Calculated properties

With r²SCAN+rVV10, we obtain for the reaction PH2* → PH* + H* (decomposition of an adsorbed fragment; the group's H moves to a surface Si atom that is two bonds from its site, and its P atom bonds to a surface Si atom that is bonded to its site) at the two atoms of one dimer (Si-PH2 and Si-H) on otherwise clean Si(001)-2×1 under +1.5% in-plane strain (2.44 nm² cell) (remark: this method missed its lab check on barriers; a bare dimer is flat rather than buckled in some state; a spin crossing wasn't calculated; on this stretched face a flat dimer may be lower) a barrier height of 0.85 eV and an Ea,rev of 1.11 eV.

With r²SCAN+rVV10//rev-vdW-DF2, we obtain for the elementary step SiHBr2* + * → SiHBr* + Br* on NbSi2(10-12) with Si termination (remark: not checked against measurements) an energy change of the surface reaction, each species adsorbed on its own of -0.91 eV.

Calculations on a shorted capacitor of tetragonal (P4mm) PbTiO3 (001) between V(001) electrodes (16 cation planes thick, ending in TiO2 below and PbO above, bcc V strained to fit the film, abrupt single-domain model, polarized toward the top interface, at the interface that the polarization points toward) with r²SCAN+rVV10 (remark: not checked against measurements; the electrode is strained by up to 7.9%) yield an interfacial separation (outermost film cations to first electrode plane) of 2.27 Å, an electrode rumpling (first atomic layer) of 0.77 Å, an area-normalized Bader charge of the adjacent half-electrode of 2.69 e/nm², a Bader atomic charge averaged over the film's outermost O atoms of -1.25 e and a max. height of film O above the film's terminating cation layer of -0.09 Å.

With HSE06 on r²SCAN geometries (VASP), we obtain for P on C's site at the stacking fault (4,1) on (0001) in SiC (P63mc) (4H polytype, Zhdanov numbers counted towards the Si face, charge +1) (remark: not checked against measurements; uncertain by about 0.005 eV from the potential step across the fault) an energy change on moving the guest from a bulk cubic site on its lower-energy side of the polar fault to the site nearest the fault plane (negative if bound) of 0.101 eV and an energy change on moving the guest from a bulk cubic site on its lower-energy side of the polar fault to the lowest-energy site near the fault (negative if bound) of 0.003 eV.

With r²SCAN on HSE06 geometries, we obtain for a fluorine–magnesium defect pair (F_i–Mg_Si) in α-quartz SiO2 (charge -2, spin 1/2, about C1 symmetry, nucleus: Mg with 4 O at 1.89 to 2.19 Å and 1 F at 2.09 Å, part of the defect, 2.19 Å from the atom with the most spin) a ²⁵Mg quadrupolar coupling constant CQ of 12.9 MHz and an atomic spin population (Voronoi partitioning) of 0.001 electrons.

With rev-vdW-DF2, we obtain for SiBr4(ads) on clean W(110) (coverage 0.88 per nm², reacted: split into SiBr (on W) and 3 × Br (on W), 3 Br-Si bonds opened) (remark: the same calculation in r2SCAN+rVV10 missed its lab check) a reactive adsorption energy relative to the gas-phase molecule (negative = exothermic) of -6.21 eV.

With HSE06 on r²SCAN geometries, we obtain for an O atom (bonded to 2 In and 1 Ga at 1.87 to 2.10 Å) in amorphous InGaZnO4 of low density (5.53 g/cm³) (defect-free, quenched sample 4) (remark: such values missed their lab check; a learned potential made the glass) an oxygen-17 quadrupolar coupling C_Q of 5.64 MHz.

Calculations on Ti at the Σ5 (001) twist GB in fcc Rh (substituting on the most compressed Rh site, one solute atom per 0.72 nm²) with r2SCAN (remark: this method missed its lab check) yield an impurity segregation energy with respect to the substitutional position in bulk Rh (negative = attractive) of 0.04 eV.

Calculations on an O atom (bonded to 2 In and 1 Zn; 2.74 Å from the defect) at an O vacancy holding two H (charge 0; as two H on metals; the missing O was bonded to 4 In; nearest metals In at 2.1 Å, In at 2.1 Å, In at 2.3 Å, In at 2.5 Å and In at 3.5 Å) in amorphous InZnO_x (In/Zn = 1/1) with r2SCAN (remark: such values missed their lab check; a learned potential made the glass; includes a lasting rearrangement of the glass) yield an oxygen-17 quadrupolar coupling C_Q of 5.37 MHz and an asymmetry parameter of the nuclear quadrupole interaction of 0.25.

Calculations on MoOF4 adsorbed on amorphous MoO3 with 4.1 OH/nm² (model of the native oxide on Mo) (1.46 nm² cell) with transition-state theory on ωB97M-V//r²SCAN+rVV10 (remark: not checked against measurements; one patch of a glass that a learned potential made) yield a kB T² d ln k_des/dT for molecular desorption at 250 °C of 0.81 eV, a log10 of the rate coefficient for molecular desorption in s⁻¹ at 150 °C of 7.2, a log10 of the rate coefficient for molecular desorption in s⁻¹ at 250 °C of 9.1, a log10 of the rate coefficient for molecular desorption in s⁻¹ at 350 °C of 10.3 and a log10 of the rate coefficient for molecular desorption in s⁻¹ at 450 °C of 11.2.

With RPBE ΔSCF on r²SCAN+rVV10 geometries, we obtain for an Al atom (bonded to 3 I) of gaseous aluminium triiodide (AlI3) (isolated molecule) (remark: its lab check passed, but lacked some of these elements) an Al 2p3/2 binding energy shift relative to Al bonded to 3 Cl in gas-phase AlCl3 of -1.00 eV.

Calculations on the aqueous cleavage of the Si-O bond of Si(CH=CH2)(OH)2-OSiH3 (a cluster model of a low-k film or a silane's monolayer) by F⁻ (3 further explicit waters, etchant at 1 mol/L, associative path) with ωB97M-V/SMD//B3LYP-D4 (remark: this method missed its lab check) yield a gas-phase electronic contribution to ΔG‡ at 25 °C of -99.4 kJ mol⁻¹, an implicit solvation contribution to the free energy barrier at 25 °C of 79.5 kJ mol⁻¹, a zero-point correction to the Gibbs free energy barrier at 25 °C of 16.5 kJ mol⁻¹, a thermal enthalpy component of the free energy barrier at 25 °C of -6.6 kJ mol⁻¹ and an activation entropy term −TΔS‡ at 25 °C of 70.0 kJ mol⁻¹.

With r²SCAN ΔSCF, we obtain for an O atom (bonded to 3 Ti at 2.05 to 2.36 Å and 1 Hf at 2.08 Å; 2.1 Å from the defect's centre; 1.3 Å outside the electrode's outer plane that the polarization points towards) at interstitial H (2.5 Å into the orthorhombic Hf0.5Zr0.5O2 from the electrode's outer plane that the polarization points towards) in a stack of orthorhombic Hf0.5Zr0.5O2 capacitor with TiN(111) electrodes and an excess of 5.6 oxygen atoms per nm² (remark: atoms' shifts narrowly missed their lab check; one small model of the interface; the oxide has a head-to-head domain wall) a change in the same atom's O 1s binding energy on introducing the defect of -0.52 eV.

With HSE06 on r²SCAN geometries, we obtain for an In atom (bonded to 5 O and 1 H; to 6 O without the defect; 2.29 Å from the defect) at an O vacancy holding one H (charge +1; as H on metal; the missing O was bonded to 2 In and 1 Ga; nearest metals In at 2.0 Å, In at 2.4 Å, Ga at 2.4 Å, Ga at 3.2 Å and Zn at 3.5 Å) in amorphous oxide with a metal composition of In:Ga:Zn = 3:1:2 (remark: such values missed their lab check, which had only other elements; a learned potential made the glass) a quadrupole coupling constant C_Q of ¹¹⁵In of -250 MHz.

Calculations on the Nb–I pair (neutral atoms, isolated) (lowest electronic state found, relative to the separate atoms) with scalar-relativistic ωB97M-V (remark: not checked against measurements) yield a pair interaction energy at an interatomic distance of 1.4 Å of 57.00 eV, a pair interaction energy at an interatomic distance of 1.5 Å of 37.72 eV, a pair interaction energy at an interatomic distance of 1.6 Å of 24.42 eV, a pair interaction energy at an interatomic distance of 1.8 Å of 9.120 eV, a pair interaction energy at an interatomic distance of 2 Å of 2.010 eV and a pair interaction energy at an interatomic distance of 2.2 Å of -1.425 eV.

Calculations on bond scission in CCN* to give CN* and a carbon adatom on the Ru/Si-terminated (110) facet of RuSi in its CsCl-type phase with RPBE//rev-vdW-DF2 (remark: not checked against measurements) yield an energy change of the surface reaction, each species adsorbed on its own of 0.62 eV.

Calculations on the zinc interstitial (Zn_i) in hexagonal GeO2 with r²SCAN with HSE06 band edges (remark: a further charge may be stable; a lower state may be missing) yield a most positive thermodynamically stable charge state of 2 e and a lowest stable net charge of 0.00 e.

Calculations on the capture of a free electron by vapor-phase Sn(OH)2 with dissociation to Sn(OH)⁻ + OH with PBE0-D3(BJ)//ωB97X-D3(BJ) (remark: not checked against measurements) yield a thermochemical threshold at 0 K of 3.08 eV.

Calculations on the surface reaction TaCl5(ads) + H(ads) → TaCl4(ads) + HCl(ads) on N-terminated ε-TaN(10-11) with RPBE//rev-vdW-DF2 (remark: a much lower path may exist; probably too high; only an estimate, as no saddle converged; a reactant or product has no intact minimum) yield an activation energy Ea (reference: reactants adsorbed separately) of 2.08 eV.

With LDA, we obtain for Er-doped polar orthorhombic ZrO2 (Pca2₁) with Er on 6.25% of cation sites and charge-compensating vacancies on 1.56% of O sites (stress-free, one quasi-random Zr30Er2O63 cell, lowest unconstrained path found for polarization reversal in 32 formula units) (remark: not checked against measurements) an energy barrier for polarization reversal of 22.1 meV per formula unit.

With RPBE + Boltzmann transport, we obtain for Al5W (No. 182) (remark: the same calculation in r2SCAN missed its lab check) an electron mean free path in the a direction at 295 K, as the ρλ product over the electron-phonon resistivity of 21.5 nm, a λc at 295 K, electron mean free path from (ρλ)_c/ρph,c of 18.8 nm, an a-axis electron mean free path at 295 K (current-weighted average) of 22.1 nm and a c-axis electron mean free path at 295 K (current-weighted average) of 20.9 nm.

With r²SCAN with HSE06 band edges, we obtain for a titanium-for-scandium substitution (Ti_Sc) in cubic Sc2O3 (on the 8a site with 6 O neighbours at a mean 2.12 Å) (remark: this method missed its lab check) a most positive thermodynamically stable charge state of 1 e and a lowest stable net charge of -1 e.

With ωB97M-V//ωB97X-D3(BJ), we obtain for gaseous CHF2CH2 (name: 2,2-difluoroethyl radical) (remark: not checked against measurements) an IE_v of 10.15 eV, an adiabatic ionization energy (rearranged cation) of 7.45 eV, a vertical electron affinity of 0.77 eV, an adiabatic electron affinity (anion is a weakly bound complex of fragments) of 1.89 eV and a vertical detachment energy of the anion (weakly bound fragments) of 4.26 eV.

With TASK on r²SCAN geometries, we obtain for bulk Si (Fd-3m) containing Sb_Si defects at a site fraction of 1.56% (7.7×10²⁰ cm⁻³) (periodic array of neutral dopants, at the undoped r2SCAN lattice, no spin-orbit coupling) (remark: not checked against measurements) a Fermi level position with respect to the conduction band edge (EF − Ec) of 0.240 eV.